Ti₈Nb₃SbO₂₆ in P2/m / DFT (r2SCAN) / K_0: 185 GPa
Hf₁₀Ta₆C₁₅ in Im3̄m / DFT (r2SCAN) / K_0: 267 GPa
Ru3Zn in C2/m / DFT (r2SCAN) / K_0: 238 GPa
Zr₆Ta₂C₇ in Fm3̄m / DFT (r2SCAN) / K_0: 235 GPa